Computed values

formula, space group, case, functional, result
ω-titanium, -, -, hybrid DFT (HSE06), density of states within about 0.2 eV of the Fermi level 0.419 states/eV per atom; mean Fermi velocity 2.605 10⁵ m/s
orthorhombic ordered In0.75Ga0.25As0.75Sb0.25, Amm2, -, DFT (PBEsol), shear modulus (Hill average) 26.73 GPa; Young's modulus (Hill average) 68.90 GPa; Poisson's ratio (Hill average) 0.289; Vickers hardness (empirical estimate) 4.037 GPa; longitudinal speed of sound in a polycrystal 4.015 km/s; transverse speed of sound in a polycrystal 2.188 km/s
tetragonal MgCu2F12, P-4m2, under an applied pressure of 0.5 GPa, rev-vdW-DF2, volume 13.1 Å³/atom
hexagonal SrPdO3, P63/mmc, -, PET-MAD-S 1.6 (machine-learned potential), volume 13.4 Å³/atom